| Formula | Case | Theory | Remark | Result |
|---|---|---|---|---|
| clean (0001) surface of ruthenium | Si atom (bonded to 2 C and 2 Cl) of intact adsorbed SiMe2Cl2, adsorbate coverage of 0.99 per nm² | r²SCAN ΔSCF on r²SCAN+rVV10 geometries | its lab check passed, but had no case like this; at best metastable, as a reacted form is lower | Si 2p3/2 binding energy (referenced to the Fermi level, calibrated to one measured line) 102.32 eV |
| near-interface oxygen interstitial in a-Al₂O₃/bixbyite-In₂O₃(001) | 5.0 Å from interface 1 in a-Al₂O₃, coordinated by 2 Al and 1 O in the 0 charge state and by 3 Al in the -2 charge state | HSE | one site in one model; its depth differs with its charge; this method missed its lab check; includes rebonding | offset ΔQ of the potential energy minima in the configuration coordinate diagram, 0/-2 22.7 amu^½ Å |
| cubic TiC | Li atom occupying a Ti lattice site | RPBE | not checked against measurements | isotropic elastic dipole (positive for lattice expansion) 1.4 eV |
| OH-terminated amorphous InGaZnO₄ (6.9 OH nm⁻²) | C atom (in C12H33HfN4; bonded to 3 H and C; one of 4 alike) of reacted Hf(NEtMe)4 (turned into C12H33HfN4 (with H from the slab, on Ga and O)), adsorbate coverage of 0.43 per nm² | HSE06 ΔSCF on r²SCAN+rVV10 geometries | not checked against measurements; one small patch, and a learned potential made the glass; the surface is metastable, as it has a lower form; other products may be lower | C 1s binding energy shift relative to C bonded to 3 H and one C in gas-phase Hf(NEtMe)4 -0.40 eV |
| alpha-Al₂O₃ | complex formed by a C atom occupying an O lattice site and a C atom occupying an O lattice site, charge +1, spin 1/2, about C1 symmetry, nucleus: Al with 5 O at 1.83 to 2.06 Å and 1 C at 2.09 Å, 2.09 Å from the atom with the most spin | DD-PBE0 on HSE06 geometries | the isotropic part lacks core polarization | isotropic component of the aluminum-27 hyperfine interaction 134 MHz; ²⁷Al anisotropic hyperfine constant b (A∥ = a + 2b) 11.0 MHz |
| amorphous oxide of In and Zn in the atomic ratio 1:2 | O atom (bonded to 1 In and 3 Zn; 3.19 Å from the defect) at an O vacancy holding one H (charge -1; as H on metal; the missing O was bonded to 2 In and 2 Zn; nearest metals Zn at 1.9 Å, In at 2.1 Å, In at 2.3 Å, Zn at 2.7 Å and Zn at 3.2 Å) | LAK on r²SCAN geometries | such values missed their lab check; a learned potential made the glass; it may ionize in a larger cell; metals trap two of the electrons, and in HSE06 such forms are almost never as stable as charge +1 | ¹⁷O quadrupolar coupling constant C_Q 1.81 MHz |
| anatase (TiO₂) | Zn atom occupying a Ti lattice site, total spin moment of 1 μB in the -1 charge state and 0 μB in the -2 charge state | HISS | one charge is never the lowest (negative U); this method missed its lab check | double acceptor level (-/2-) above E_v 1.64 eV; double acceptor level (-/2-) below E_c 2.82 eV |
| fourth transition state in the aqueous cleavage of the Si-O bond of Si(CF3)(OH)2-OSiH3 (a cluster model of a low-k film or a silane's monolayer) by water (helped by H3PO4) | 3 further explicit waters, etchant at 1 mol/L, associative path; at this point: Si-O breaks | ωB97M-V/SMD//B3LYP-D4 | - | Wiberg bond index (WBI) for the Si-O bond to the departing group 0.18; q_IAO(central Si) 1.75 e; partial charge on the leaving oxygen from intrinsic atomic orbital analysis -0.87 e |